r²SCAN with HSE06 band edges predicts that ferroelectric orthorhombic hafnium(IV) oxide has a p-type doping limit above the VBM of 0.96 eV and a depth of the n-type pinning level below EC of 0.37 eV. DFT-r2SCAN predicts that a random solid solution of Bi0.5Nb1.5O5 (C2/c, #15) has an energy of mixing of 4.2 meV atom⁻¹, a regular-solution coefficient of the mixing energy of 0.078 eV per shared site, a mass density of 6.20 g/cm^3 and an excess volume relative to Vegard's law of -0.1 %.